Compound, Space group, Theory, Remark, ω_max(Γ) [cm-1]
Mg3Zn3STe5, P3m1, PET-OMat-S+D3(BJ) (machine-learned potential), without LO-TO splitting, 374
trigonal Co2NiSi2, P3m1, MACE-MPA-0 (machine-learned potential), without LO-TO splitting, 427
rhombohedral Bi2Sr3O8, R-3m, GGA-PBEsol, without LO-TO splitting, 716
PbHgS2, P3m1, GGA-PBE, without LO-TO splitting, 247